Formula  Space group  Functional  max. EO coefficient r_ij [pm/V]  max. electro-optic FOM (n³r) [pm/V]  Maximum electro-optic figure of merit n³r/ε (ε along the field) [pm/V]
InGeNbO6  P42nm, No. 102  r2SCAN  5.54  64.1  3.38
BiAl(BO3)2  C2, No. 5  r2SCAN  5.64  30.2  4.43